formula, symmetry, system, method, net spin moment of the cell [μB], largest spin moment on one atom [μB]
Ta2TiO6, "C2/m, monoclinic", "N replacing O (N_O) (site 4 of 5), 4.17% N", HSE, 6.994, 1.048